Within HSE06 on r²SCAN geometries, the recoil ejection of F from the surface of (001)-oriented fluorinated monoclinic HfO2 with 7.6 bridging F per nm² (θ = 50° from the outward normal, φ random over open azimuths, highest atom F with 2 F-Hf surface bonds, 1.06 nm² cell, T = 0 K) (remark: not checked against measurements) is found to have an unrelaxed removal energy of neutral F (all atoms fixed) of 7.09 eV. Within DFT-r2SCAN, the recoil ejection of H from the surface of Si(110), with one H on each top Si atom, then modified (added H: 9.6 per nm²) (kick along the outward normal to the H atom, which has 1 H-Si bond to the surface and is outermost, 1.25 nm² cell at 0 K) (remark: this method missed its lab check on differences between elements' cohesive energies) is found to have an unrelaxed removal energy of neutral H (all atoms fixed) of 3.72 eV. Within PBEsol on r²SCAN geometries, the recoil ejection of Mo from the surface of clean Mo(110) surface after addition of 1.2 S/nm² (Mo launched straight out along the surface normal, 10×Mo-Mo + 1×Mo-S bonds, 1.66 Å under the highest atom, A = 0.84 nm², T = 0 K) (remark: the same calculation in r2SCAN missed its lab check on differences between elements' cohesive energies) is found to have an unrelaxed removal energy of neutral Mo (all atoms fixed) of 8.95 eV. The recoil ejection of AlF from the surface of clean Al(111) surface after addition of 14.5 F/nm² (outward-normal kick to the whole AlF group, 1 Al-Al and 4 Al-F bonds to the surface, Al 1.46 Å below the highest atom, 0.83 nm² cell, 0 K) was studied in PBEsol on r²SCAN geometries (remark: the same calculation in r2SCAN missed its lab check on differences between elements' cohesive energies), where its rigid separation energy of neutral AlF from the surface (no atoms relaxed) equals 7.57 eV. The recoil ejection of H from the surface of germanium (100) (clean p(2×2) asymmetric-dimer starting surface, HCl uptake 0.8 nm⁻²) (PKA: H with 1 H–Ge bond to the surface, depth from topmost atom: 0.52 Å, direction: outward normal, cell: 1.28 nm², temperature: 0 K) was studied in RPBE on r²SCAN geometries (remark: the same calculation in r2SCAN missed its lab check on differences between elements' cohesive energies), where its unrelaxed removal energy of neutral H (all atoms fixed) equals 2.91 eV.